1. YAuZnAl2 in I4mm, on the lattice of YCuZnAl2: r²SCAN density of states within about 0.2 eV of the Fermi energy 0.325 states/eV per atom, direction-averaged Drude plasma frequency 5.697 eV, in-plane Drude plasma frequency 5.813 eV, bare c-axis plasma frequency ωp,c 5.456 eV, direction-averaged ρλ 12.84 10⁻¹⁶ Ω m², basal-plane ρλ 12.30 10⁻¹⁶ Ω m²
2. AsB6P2Sb3 in #156: r²SCAN softest optical mode frequency at q = 0 (negative if unstable) 68.66 1/cm, orientation-averaged phonon thermal conductivity at 300 K 113.1 W/(m·K), 300 K lattice thermal conductivity (LTC) transverse to the c axis 151.9 W/(m·K), Tr(κL)/3 at 300 K with zero isotopic mass variance 135.6 W/(m·K)